{"compound": "initially bare Si(100), with buckled dimers (p(2×2)), then modified (added HBr: 0.8 per nm²)", "system": "recoil ejection of Br from the surface, kick along the outward normal to the Br atom, which has 1 Br-Si bond to the surface and is outermost, 1.18 nm² cell at 0 K", "method": "HSE06 on r²SCAN geometries", "remark": "the same calculation in r2SCAN missed its lab check on differences between elements' cohesive energies", "ΔE for removal of neutral Br to infinity (all atoms frozen) [eV]": 3.60}